{"compound": "Nb₃CrMn₂AlSi₂(131) slab", "space_group": "#38", "method": "r2SCAN", "surface energy [J/m²]": 2.09}
{"compound": "MnFe₂B₂(010) slab", "space_group": "#65", "method": "r2SCAN", "surface energy [J/m²]": 2.28}